DFT results

DFT-r2SCAN predicts that interstitial H in wurtzite GaN (P63mc) (charge -1) has a H–Ga distance to the 3 nearest Ga neighbors of 1.83 angstrom, a H–Ga bond-stretching force constant (3 nearest Ga neighbours) of 1.2 eV/Å², a H–N distance to the 3 nearest N neighbors of 2.32 angstrom, a H–N bond-stretching force constant (3 nearest N neighbours) of 2.8 eV/Å², a hydrogen–nitrogen separation for the 4th to 6th closest neighbouring nitrogen atoms of 2.36 angstrom and a radial spring constant between hydrogen and the 4th to 6th closest nitrogen atoms of 3.3 eV/Å².